Simulation summary

optB88-vdW run on hexagonal palladium monotelluride, Na atom occupying a Pd lattice site, 1 out of 16 finished: electronic density of states near the Fermi level (within about 0.4 eV) = 0.521 states/eV per atom
DFT-PBEsol run on W4MoO12 (I4/mmm) finished: electronic density of states near the Fermi level (within about 0.4 eV) = 0.378 states/eV per atom, spin polarisation in the vicinity of the Fermi level = -12.67 %, maximum local spin moment = 0.924 μB
DFT-PBEsol run on Rh3Cu (I4/mmm), neutral Rh vacancy (site 1 of 2), simulation box of 32 atoms finished: electronic density of states near the Fermi level (within about 0.4 eV) = 1.304 states/eV per atom
DFT-PBEsol run on InGa2Al2As5 (Cm) finished: electronic density of states near the Fermi level (within about 0.4 eV) = 0.459 states/eV per atom
DFT-PBEsol run on NbPd14Au (P4/mmm), neutral Au antisite on the Pd site (site 2 of 5), simulation box of 32 atoms finished: electronic density of states near the Fermi level (within about 0.4 eV) = 1.075 states/eV per atom
GFN1-xTB (tight binding) run on Zr3SSe4Te (P3m1), neutral Se antisite on the Te site, simulation box of 36 atoms finished: electronic density of states near the Fermi level (within about 0.4 eV) = 1.174 states/eV per atom
DFT-PBEsol run on Y2RuCoSi2 (P-4m2), neutral H interstitial, simulation box of 24 atoms finished: electronic density of states near the Fermi level (within about 0.4 eV) = 0.561 states/eV per atom
r²SCAN+SOC run on Mg3Y3PtCuZn (P3), neutral Mg vacancy, simulation box of 27 atoms finished: electronic density of states near the Fermi level (within about 0.4 eV) = 0.739 states/eV per atom
r²SCAN+D3(BJ)-ATM+SOC run on Y8Ru (P-62m) finished: electronic density of states near the Fermi level (within about 0.4 eV) = 1.214 states/eV per atom
DFT-HSE06 run on Sr2Cu3O5 (Cmmm), Ag atom occupying a Sr lattice site, 1 out of 8 (remark: doubtful: the cells may differ in a second way, such as a distortion that only some of them made, so their differences needn't come from the stated change) finished: electronic density of states near the Fermi level (within about 0.4 eV) = 0.208 states/eV per atom
DFT-r2SCAN run on infinite-layer barium cuprate, N atom occupying an O lattice site, 1 out of 16 (remark: doubtful) finished: electronic density of states near the Fermi level (within about 0.4 eV) = 0.316 states/eV per atom
DFT-HSE06 run on Nb6RhAu (Pm-3), Cd atom occupying an Au lattice site, 1 out of 4 finished: electronic density of states near the Fermi level (within about 0.4 eV) = 0.737 states/eV per atom
OFR2 run on Rh3AuZn4 (Pmmm), Cd atom occupying an Au lattice site, 1 out of 4 finished: electronic density of states near the Fermi level (within about 0.4 eV) = 0.333 states/eV per atom
DFT-r2SCAN run on Hf2Pd2Cu2InGa (P-4m2), neutral Hf antisite on the Cu site, simulation box of 32 atoms finished: electronic density of states near the Fermi level (within about 0.4 eV) = 0.377 states/eV per atom
DFT-HSE06 run on RuNiCu8Al2 (P3m1) finished: electronic density of states near the Fermi level (within about 0.4 eV) = 0.350 states/eV per atom
DFT (LDA) run on Be17Zr2 (R-3m) finished: electronic density of states near the Fermi level (within about 0.4 eV) = 0.165 states/eV per atom